[PBEsol on HSE06 bands + spin-orbit coupling] zinc-blende BeSe (space group F-43m): spherically averaged electron mobility μ_n (300 K) = 553.0 cm²/Vs, hole mobility μ_h at 300 K (averaged over directions) = 275.4 cm²/Vs
[r2SCAN meta-GGA] TiMoN (space group P3m1, trigonal): phonon-limited basal-plane resistivity at 300 K = 21.14 micro-ohm cm, phonon contribution to the c-axis resistivity at 300 K = 17.30 micro-ohm cm, EPC constant λ = 0.459, 300 K electron mean free path = 5.870 nm